Simulation summary

[HSE06+SOC] In0.6875Al0.3125As0.9375P0.0625/InP, (001) orientation, at the in-plane lattice constant of InP: electron barrier from the first layer into the second = 0.011 eV, hole barrier from the first layer into the second = 0.308 eV, computed first layer's gap = 1.065 eV, computed second layer's gap = 1.384 eV
[r2SCAN] Nb6C5 on InP(110): interface energy = 1.35 J/m²